Simulation summary

We ran DFT-r2SCAN on Al1 La3 S6(110) in Cmc2$_{1}$, No. 36 and found that its specific surface energy is 0.57 J/m^2.